According to r2SCAN-D4//ωB97X-D3(BJ), the gas-phase dissociation Ga(O)H → GaO + H (remark: not checked against measurements) has a bond dissociation energy at 0 K of 2.94 eV.
At the CCSD(T)//ωB97X-D3(BJ) level, the gas-phase dissociation BCl2(OEt) → BCl(OEt) + Cl (remark: not checked against measurements) shows a bond dissociation energy at 0 K of 5.12 eV.
According to B2GP-PLYP-D3(BJ)//ωB97X-D3(BJ), the dissociation of gaseous CF3OH into CF3 and OH (parent molecule: trifluoromethanol) (remark: not checked against measurements) has a bond dissociation energy at 0 K of 4.74 eV.
At the B2GP-PLYP-D3(BJ)//ωB97X-D3(BJ) level, the gas-phase dissociation Ru(PMe3) → Ru + PMe3 (remark: not checked against measurements; spin-contaminated; an atom's spin-orbit lowering may be too small) shows a bond dissociation energy at 0 K of 1.61 eV.